Computed values

DFT-HSE06 gives HfLi2Cl4F2 in I4/mmm a calculated smallest direct gap of 4.42 eV.